Calculated properties

| Compound | Space group | System | Functional | Remark | Result | measured |
|---|---|---|---|---|---|---|
| Co$_{3}$Fe$_{2}$Si | Cmmm, No. 65 | - | DFT (r2SCAN) | - | density 7.85 g/cm³; energy above competing phases 43 meV/atom; cohesive energy 5.00 eV/atom; states at Fermi level 0.29 per eV per atom | - |
| GaCaP | Pnma, No. 62 | (101) surface | DFT (r2SCAN) | - | surface energy 0.8 J/m² | - |
| Ni$_{2}$Tc | Immm, No. 71 | (015) surface, without spin polarization | DFT (r2SCAN) | - | work function 5.2 eV | - |
| V$_{2}$TiO$_{6}$ | Cm, No. 8 | - | r2SCAN+U | - | free path beyond which half of the heat is carried at 300 K by the Boltzmann equation in r2SCAN+U 58.5 nm; share of the heat-carrying phonons' scattering that is by four-phonon collisions at 300 K by the Boltzmann equation in r2SCAN+U 5.3 %; rise in the lattice thermal conductivity in r2SCAN+U at 300 K with one isotope of each element 0.14 % | - |
| HgZn3S4 | Pmn21 | - | r2SCANh | - | formation energy -0.8 eV per atom | - |
| CuSbS | Pnma, No. 62 | temperature: 300, bands: hse06, doping: 19 | r2SCAN's bands fitted to HSE06's (with spin-orbit coupling) | - | band gap of the bands used, in HSE06 with spin-orbit coupling, negative for an overlap 0.66 eV | - |
| thortveitite-type scandium disilicate | - | - | DFT (r2SCAN) | - | calculated band gap 4.9 eV | - |
| InSiSe$_{3}$ | P$\bar{3}$1m, No. 162 | - | r2SCAN, of the electrons alone, at long wavelengths | - | birefringence 0.549; refractive index 2.772 | - |
| Mg2GeO4 | P-3m1 | (11-21) surface | DFT (r2SCAN) | - | ionization energy 6.4 eV | - |
| cesium tetratitanate | C2/m, No. 12 | (100) surface | DFT (r2SCAN) | - | surface energy 0.2 J/m² | - |
| Zn$_{2}$PdMg | I4/mmm, No. 139 | - | r2SCAN+rVV10 | - | density 7.44 g/cm³; energy above competing phases 18 meV/atom; cohesive energy 2.84 eV/atom; states at Fermi level 0.20 per eV per atom | - |
| RhMn$_{2}$ | Cmcm, No. 63 | - | DFT (r2SCAN) | - | magnetic moment 0.0 μB per atom | - |
| alpha-zinc phosphate | - | temperature: 300 | hybrid DFT (HSE06) | - | lattice thermal conductivity in its best direction at 300 K by the Boltzmann equation in HSE06 3.80 W/(m K); mean lattice thermal conductivity with one isotope of each element at 300 K by the Boltzmann equation in HSE06 3.38 W/(m K); share of the heat-carrying phonons' scattering that is by four-phonon collisions at 300 K by the Boltzmann equation in HSE06 26.5 %; free path beyond which half of the heat is carried at 300 K by the Boltzmann equation in HSE06 42.3 nm; lattice thermal conductivity along a at 300 K by the Boltzmann equation in HSE06 3.74 W/(m K); lattice thermal conductivity along b at 300 K by the Boltzmann equation in HSE06 3.70 W/(m K) | - |
| ZnMg$_{2}$Te$_{3}$ | Cc, No. 9 | - | DFT (r2SCAN) | - | Debye mean of the sound speeds 2.17 km/s; highest sound speed in any direction 4.07 km/s; lowest sound speed in any direction 1.53 km/s; acoustic impedance of a polycrystal 16.4 MRayl; least lattice thermal conductivity at 300 K by Cahill's model 0.41 W/(m K) | - |
| platinum digermanide | Pnnm, No. 58 | - | linear response in r2SCAN | - | electron-phonon coupling λ in r2SCAN 0.45 | - |
| zinc sulfide | R3m, No. 160 | - | r2SCAN+rVV10 | - | formation energy -1.0 eV per atom | ZnS (phase not stated): formation enthalpy -205.6 kJ/mol (298 K) |
| ordered Mg$_{0.6}$Hg$_{0.4}$Se | I$\bar{4}$m2, No. 119 | - | r2SCAN+rVV10 | - | lowest optical vibration at Γ 13 cm⁻¹; highest vibration at Γ, with the longitudinal shift 329 cm⁻¹ | - |
| Ga$_{2}$ZnGeN$_{4}$ | I$\bar{4}$2m, No. 121 | - | Boltzmann equation in the hybrid HSE06 | - | share of the lattice thermal conductivity that is tunnelling between modes at 300 K by the Boltzmann equation in HSE06 0.21 %; ratio of the best direction's lattice thermal conductivity to the worst's at 300 K by the Boltzmann equation in HSE06 1.04; lattice thermal conductivity in its worst direction at 300 K by the Boltzmann equation in HSE06 86.50 W/(m K); mean width of the phonons, as a share of their frequency, at 300 K by the Boltzmann equation in HSE06 0.39 %; mean lattice thermal conductivity in HSE06 at 300 K 87.6 W/(m K) | - |
| Cu$_{4}$Pd$_{8}$La | I4/mmm, No. 139 | - | DFT (r2SCAN) | - | magnetic moment 0.0 μB per atom | - |
| Hf$_{4}$KSe$_{8}$ | R$\bar{3}$m, No. 166 | - | r2SCAN, from the Fermi surface | - | mean plasma frequency 2.19 eV | - |
| Sr$_{4}$LiB$_{3}$N$_{6}$ | Im$\bar{3}$m, No. 229 | - | hybrid DFT (HSE06) | - | calculated band gap 3.2 eV | - |
| BeAs$_{2}$ | I4$_{1}$22, No. 98 | - | Boltzmann equation in r2SCAN+rVV10 | - | share of the lattice thermal conductivity that is tunnelling between modes at 300 K by the Boltzmann equation in r2SCAN 0.65 %; ratio of the lattice thermal conductivity in r2SCAN with dispersion forces at 300 K in the best direction to that in the worst 1.2; lattice thermal conductivity in r2SCAN with dispersion forces at 300 K in the worst direction 9.76 W/(m K); mean width of the phonons, as a share of their frequency, in r2SCAN with dispersion forces at 300 K 1.2 %; mean lattice thermal conductivity at 300 K by the Boltzmann equation in r2SCAN 10.41 W/(m K) | - |
| murdochite-type MnNi$_{6}$O$_{8}$ | - | - | Boltzmann equation in r2SCAN+U | without scattering by spins | ratio of the best direction's lattice thermal conductivity to the worst's at 300 K by the Boltzmann equation in r2SCAN+U 1.00; lattice thermal conductivity in its worst direction at 300 K by the Boltzmann equation in r2SCAN+U 16.74 W/(m K); mean lattice thermal conductivity at 300 K by the Boltzmann equation in r2SCAN+U 16.74 W/(m K) | - |
| Ir$_{4}$La$_{8}$Sr | C2/m, No. 12 | - | the Boltzmann equation for a metal (on r2SCAN's electron-phonon coupling, with PBEsol's spin-orbit correction) | - | mean free path of electrons at 300 K in r2SCAN, with any correction for spin-orbit coupling 2.6 nm; phonon-limited resistivity at 300 K in r2SCAN, with any correction for spin-orbit coupling 184.55 μΩ cm; resistivity at 300 K of a square wire 8 nm wide in r2SCAN, with any correction for spin-orbit coupling 196.7 μΩ cm; Drude lifetime of the electrons at 300 K in r2SCAN, with any correction for spin-orbit coupling 9.8 fs; ratio of the highest to the lowest resistivity by direction 1.99; phonon-limited resistivity at 300 K along the best direction 153.60 μΩ cm | - |
| Bi3SbO7 | P-1 | - | HSE06 with spin-orbit coupling where it matters, averaged at 300 K, over all directions | - | mean hole mass in HSE06 3.09 mₑ | - |
| RhCa$_{3}$C$_{4}$ | Immm, No. 71 | - | DFT (r2SCAN) | - | width of the clear window above the lowest plasmon 0.00 eV; width of the hyperbolic range of photon energy 0.44 eV; chroma C* 4; lightness L* 64; redness a* 2; yellowness b* -3 | - |
| Sr2Pt4As3 | I-4m2 | (110) surface | DFT (r2SCAN) | - | work function 3.8 eV | - |
| Ga$_{2}$Zn$_{2}$Pr | I4/mmm, No. 139 | (112) surface | DFT (r2SCAN) | - | work function 4.2 eV | - |
| NdTlTe$_{4}$ | P4/nbm, No. 125 | - | r2SCAN+rVV10 | - | volume 34 Å³ per atom | - |
| Heusler SnAg$_{2}$Li | - | - | DFT (r2SCAN) | - | spin polarisation of the current, negative for the minority spin 0.00 %; lowest plasma frequency of any direction 7.25 eV; highest plasma frequency of any direction 7.25 eV; resistivity times mean free path 12.1 10⁻¹⁶ Ω m²; resistivity times mean free path, along the best axis 12.1 10⁻¹⁶ Ω m²; resistivity times mean free path, along the worst axis 12.1 10⁻¹⁶ Ω m² | - |
| ordered Hf$_{0.5}$Zr$_{1.5}$N | Amm2, No. 38 | (001) surface | DFT (r2SCAN) | - | surface energy 2.2 J/m² | - |
| Zr$_{4}$InN$_{3}$ | P6$_{3}$/mmc, No. 194 | - | DFT (r2SCAN) | - | magnetic moment 0.0 μB per atom | - |